Q: What does GGA-PBE give for the (110) surface plane of CoCuAl intermetallic (F4̄3m, cubic) (3.9 Å thick film)?
A: The net magnetic moment is 0.4 μB/atom.

Q: What does GGA-PBEsol give for the neutral Nbᵢ defect in lanthanum yttrium niobium oxide (LaYNb₂O₈) (C2, monoclinic) (vs. pure elements, 24 atoms/cell) (remark: doubtful: it includes the strain energy of another functional's geometry)?
A: The formation energy is 2.1 eV.

Task: estimate the PBE+D3(BJ) result for the P_Se defect in ordered MoSSe₀.₅Te₀.₅ (P3m1, trigonal) (1 in every 4 substituted).
Answer: lattice constant a 3.254 Å, lattice constant c 12.48 Å, mean distance from the doped site to its 3 nearest neighbours 2.379 Å and change in volume per atom -1.333 %

Q: What does PBE0@PBE give for the Sb_Sn defect in gamma-SnF₂ (1 in every 8 substituted)?
A: The calculated widest gap near the Fermi level is 2.228 eV, the calculated gap between filled and empty levels is 1.907 eV, the net spin moment of the cell is 1 μB and the largest spin moment on one atom is 0.265 μB.

Task: estimate the GGA-PBE result for the ordered Ga₀.₄Al₀.₆As₀.₈Sb₀.₂ (112̄0) surface (R3m, rhombohedral) (8.2 Å thick film).
Answer: electron affinity 4.1 eV

Task: estimate the PBEsol+D3(BJ) result for a 2D sheet of ordered Cd₀.₅Zn₀.₅Cl₂ (C2/m, monoclinic) (2L).
Answer: electron affinity 4.0 eV

Q: What does r2SCAN+D3(BJ)+SOC give for the (010) surface plane of In₃Sn intermetallic (Cm, monoclinic) (8.3 Å thick film)?
A: The density of states within about 0.2 eV of the Fermi level is 0.223 states/eV per atom.

Task: estimate the GGA-PBEsol result for AsTaO₄ (Pc, monoclinic).
Answer: formation energy -2.2 eV/atom

Task: estimate the optB88-vdW result for the B₂NP (112̄0) surface (P3m1, trigonal) (8.7 Å thick film).
Answer: ionization energy 5.0 eV

Task: estimate the GGA-PBE result for the neutral V_Ba defect in BaPbSO₆ (F4̄3m, cubic) (36-atom host supercell) (remark: doubtful: the average over energy may be far from the value at the Fermi level itself, and can even change the other way).
Answer: density of states within about 0.4 eV of the Fermi level 0.879 states/eV per atom

Q: What does r²SCAN give for Ge₃C (P3m1, trigonal) (remark: doubtful)?
A: The density of states within about 0.4 eV of the Fermi level is 0.149 states/eV per atom.

Task: estimate the GGA-PBEsol result for the Si_As defect in enargite Cu₃AsS₄ (1 in every 4 substituted) (remark: doubtful: it includes the strain energy of another functional's geometry).
Answer: substitution energy -2.0 eV

Q: What does PET-MAD-S 1.6+D3(BJ) (machine-learned potential) give for Bi3SbSe3Te3 (Cm)?
A: The formation energy is -0.3 eV/atom.

Q: What does SevenNet-l3i5+D3(BJ) (machine-learned potential) give for magnesium hafnium titanium oxide (MgHfTiO₅) (C2/m, monoclinic) (remark: without LO-TO splitting)?
A: The highest zone-center phonon frequency is 752 cm-1.

Q: What does GGA-PBE give for a neutral O interstitial in KLiTa2O6 (R3) (30-atom cell, from the pure elements) (remark: doubtful: it includes the strain energy of another functional's geometry)?
A: The formation energy is 1.3 eV.

Task: estimate the GGA-PBE result for the polar LiOsO₃ (112̄0) surface (10.1 Å thick film).
Answer: density of states within about 0.2 eV of the Fermi level 0.453 states/eV per atom